Calculated properties

r²SCAN+D3(BJ)-ATM+SOC gives orthorhombic La₂ZrTaGe₂ in Immm, No. 71 an energy of formation of -0.6 eV per atom.